Computed values

Crystal & Symmetry & System & Theory & HSE06+TS lattice energy [kJ mol⁻¹] \\
\hline
C2 N2 & Pbca, #61 & scheme: MBD, parts: molecules & HSE06+TS (on r²SCAN+rVV10's structures) & 32.7 \\